Calculated properties

* Ti2WSi2 (space group P4/mbm), neutral Si vacancy, 30-atom cell: PBEsol DOS near E$_F$ (about ±0.4 eV) 0.492 states/eV per atom
* Ca$_2$Ga$_4$PtZn$_3$ (space group P$\bar{4}$m2), zirconium substitutional on calcium, 1-in-8 replacement: PET-OMat-S (machine-learned potential) ΔE$_{sub}$ 0.80 eV
* CdI2-type vanadium dibromide, sheet, 1-layer: r2SCAN+D3(BJ) (remark: not the ground state) energy of cleavage 0.24 J/m^2
* O$_6$SnV$_2$ (space group P$\bar{3}$1m), neutral native tin interstitial, calculated in a cell of 27 atoms: HSE12s total spin moment m$_s$ of the cell 10 Bohr magnetons, largest on-site spin moment 1.357 Bohr magnetons
* AsBaGaRh$_2$ (space group I4mm): optB88-vdW DOS near E$_F$ (about ±0.4 eV) 0.355 states/eV per atom
* AgAu(001) surface (space group Pmma), t$_{film}$ = 15.0 Å: PBEsol workfunction 5.09 eV
* Mg2Pd3Sb, (11-20) film, about 9 Å thick (on the ordered crystal's own axes): r2SCAN DOS near E$_F$ (about ±0.2 eV) 0.335 states/eV per atom
* Ti2CoNiSi2 (space group Pmc21), neutral Ni-on-Ti antisite (next to 4 Co, 2 Ni and 5 Si), 24-atom cell: r2SCAN (remark: doubtful: the average over energy may be far from the value at the Fermi level itself, and can even change the other way) DOS near E$_F$ (about ±0.4 eV) 0.716 states/eV per atom